Computed values

Fe2RuTe3Se3 (Pmn21) was studied in r2SCAN+rVV10, where its net magnetization equals 0.00 μB per atom.

CrTiNbO6 (P312) was studied in DFT (r2SCAN), where its net magnetization equals 0.00 μB per atom.

Ta2W3Ge2Si8 (C2) was studied in r2SCAN+rVV10, where its net magnetization equals 0.00 μB per atom.

Within r2SCAN+rVV10, Bi2O3 (P-421c) is found to have a net magnetization of 0.00 μB per atom.

Zr5ReOs4 (C2/m) was studied in DFT (r2SCAN), where its net magnetization equals 0.00 μB per atom.

Within DFT (PBEsol), Nb5Ga2Si (I4/mcm) is found to have a net magnetization of 0.00 μB per atom.

YIn2Ga3O9 (P63cm) was studied in DFT (r2SCAN), where its net magnetization equals 0.00 μB per atom.

Ag2In2Mo9S11 (C2/c) was studied in hybrid DFT (HSE06), where its net magnetization equals 0.00 μB per atom.

AlTi7N8 (Fm-3m) was studied in DFT (r2SCAN), where its net magnetization equals 0.00 μB per atom.

Te3Se (C2) was studied in r2SCAN+rVV10, where its net magnetization equals 0.00 μB per atom.

Within r2SCAN+U, columbite-type MgV2O6 (Pbcn) is found to have a net magnetization of 0.00 μB per atom.

HfBeSn (P-6m2) was studied in optB86b-vdW, where its net magnetization equals 0.00 μB per atom.

PtScTe (P4/nmm) was studied in r2SCAN+rVV10, where its net magnetization equals 0.00 μB per atom.

Within optB88-vdW, AlSiS3 (Cmc21) is found to have a net magnetization of 0.00 μB per atom.

Within PBE0, ErAG (Er3Al5O12) (remark: 4f moments left out) is found to have a net magnetization of 0.00 μB per atom.

Na8SrCa(CN2)6 (Pm-3m) was studied in DFT (r2SCAN), where its net magnetization equals 0.00 μB per atom.